Calculated properties

Calculations on one impact of a neutral 25 eV Ar atom on monoclinic HfO2(-111) after fluorination to a coverage of 18.3 F/nm² (incident at 30° from the normal, on a line that passes 1.72 Å from F 1.0 Å above the top and 1.09 Å from Hf 0.5 Å below the top, slab at 0 K, depths below the host's highest atom, negative above it) with r2SCAN molecular dynamics (remark: one trajectory, not a mean) yield a projectile kinetic energy at 1.2 fs of 25.02 eV, a projectile kinetic energy at 7.1 fs of 24.95 eV, a projectile kinetic energy at 13 fs of 24.39 eV, a projectile kinetic energy at 19 fs of 22.78 eV, a projectile kinetic energy at 25.1 fs of 20.93 eV and a projectile kinetic energy at 31.5 fs of 16.08 eV.

Calculations on adsorbed N2H4 on bare Ti(0001) (coverage 0.84 per nm², reacted: split into 2 × NH2 (on Ti), 1 N-N bond opened) with RPBE (remark: the same calculation in r2SCAN+rVV10 missed its lab check; the slab's magnetism is unchecked; other products may be lower) yield an adsorption energy with surface reaction, referenced to the gas-phase molecule (exothermic negative) of -4.36 eV.

Calculations on an O atom (bonded to 2 Ga and 1 Zn; 3.42 Å from the defect) at an O vacancy (charge +2; the missing O was bonded to 1 In, 2 Ga and 1 Zn; nearest metals Ga at 1.9 Å, Zn at 2.2 Å, In at 2.3 Å, Ga at 2.4 Å and Ga at 3.5 Å) in amorphous In-Ga-Zn oxide (In:Ga:Zn = 1:4:1) with r²SCAN (remark: not checked against measurements; a learned potential made the glass; includes a lasting rearrangement of the glass; without the cell's charged background, about 0.2 eV higher per unit of positive charge; with the core hole its sign may differ) yield an initial-state O 1s core-level binding energy shift relative to the O average in the defect-free film of -0.32 eV and an initial-state O 1s core-level binding energy shift relative to the same atom in the defect-free structure of -0.07 eV.

Calculations on polar orthorhombic (Pca21) Hf0.5Zr0.5O2 with Lu on 6.25% of the cation sites and compensating vacancies on 1.56% of the O sites ((111) film, +2% biaxial strain, Hf15Zr15Lu2O63 SQS cell, homogeneous polarization switching via Pbcm with O crossing the cation planes) with GGA-PBEsol (remark: not checked against measurements) yield a polarization reversal barrier of 163.5 meV per formula unit, an end-point energy difference of the switching path (final minus initial) at fixed dopant arrangement of -3.8 meV per formula unit and a Ps along c (ΔP/2) of 69.4 μC/cm2.

Calculations on the gas-phase dissociative ionization e⁻ + Hf(SiCl3)(NMe2)3 → Hf(SiCl3)(NMe2)2⁺ (rearranged) + NMe2 + 2 e⁻ with PBE0-D3(BJ)//ωB97X-D3(BJ) (remark: not checked against measurements) yield a thermodynamic threshold energy at 0 K of 9.39 eV.

With LAK on r2SCAN geometries, we obtain for an In atom (bonded to 6 O at 2.12 to 2.57 Å) in amorphous indium gallium oxide with an atomic In:Ga ratio of 1:5 (no defects, quench #7) (remark: such values missed their lab check, which had only other elements; a learned potential made the glass) an indium-115 quadrupolar coupling C_Q of 222 MHz.

Calculations on the oxidative attack of H2O2 on the Cd–Se bond of the Cd(OH)(H2O)2–SeH cluster model of CdSe in water (1 M etchant, +3 explicit H2O, multi-step oxidation) with LC-ωPBE-D3(BJ)/SMD//B3LYP-D4 (remark: this method missed its lab check; includes the metal's uptake of water; the metal may hold too few waters) yield a G(reactant complex) − G(separated reactants) at 25 °C of -3.7 kJ/mol, a Gibbs energy change at 25 °C on going from the separated reactants to transition state 1 (Cd-O formation accompanied by 2 H transfers) of 11.8 kJ/mol, a G(intermediate) − G(separated reactants) at 25 °C (bond intact, new non-aqua ligand on the metal) of 1.4 kJ/mol, a Gibbs free energy of TS2 (Se–O bond formation, Cd–Se and O–O bond cleavage, H transfer) relative to the separated reactants at 25 °C of 137.0 kJ/mol and a relative free energy of the product complex (PC) at 25 °C, with the sum of the isolated reactants set to zero of -137.9 kJ/mol.

Calculations on a Ga atom (with a share of the trapped electrons; neighbours O at 1.88, 1.92 and 1.93 Å; nearest metal Ga at 2.53 Å; 2.83 Å from the defect) at interstitial H (charge -1; as a hydroxyl; nearest metals Ga at 2.5 Å, Ga at 2.6 Å, In at 2.6 Å, Ga at 2.8 Å and In at 2.8 Å) in amorphous indium gallium oxide with an atomic In:Ga ratio of 1:2 with HSE06 on r2SCAN geometries (remark: such values missed their lab check; a learned potential made the glass; metals trap two of the electrons, and in HSE06 such forms are almost never as stable as charge +1; includes a lasting rearrangement of the glass) yield a gallium-71 quadrupolar coupling C_Q of -15.6 MHz and an EFG asymmetry parameter η of 0.69.

With rev-vdW-DF2, we obtain for Sb substituting for one Ti atom 4.2 Å below the (100) surface of TiN (remark: this method missed its lab check on pure metals) a substitution energy of Sb for Ti (Sb referenced to gas-phase SbH3 minus 3/2 H2, Ti to solid Ti) of 6.74 eV.

With RPBE on rescaled r2SCAN geometries, we obtain for the V_C–O complex in trigonal ditantalum carbide (Ta2C) [P-3m1] (vacancy creation plus O insertion beside 6 Ta, H2O dissociating to supply O and give off H2, removed C at the pure element's chemical potential) (remark: not checked against measurements) a solution energy without ZPE correction of 1.63 eV and a heat of solution with the ZPE correction calculated in r2SCAN of 1.41 eV.

With HSE06, we obtain for Mg on Al's site next to Ti on Al's site in wurtzite AlN [P63mc] (in its lowest form at each charge) (remark: not checked against measurements) a minimum principal component of the elastic dipole tensor, charge state -1, Fermi level at the valence band maximum (positive for expansion) of 2.0 eV, an elastic dipole P_mid (intermediate eigenvalue, positive for outward expansion of the crystal), charge -1, EF = VBM of 18.8 eV and a largest elastic dipole eigenvalue at charge -1, Fermi energy at the valence-band maximum (positive if the lattice expands) of 19.7 eV.

With binary-encounter-Bethe (BEB) theory on Hartree-Fock orbitals with an ωB97M-V threshold, we obtain for gaseous GeFI (name: fluoroiodogermylene) (remark: this method missed its lab check) a maximum of the total ionization cross section σ_ion(E) for electron collisions of 9.22 Å².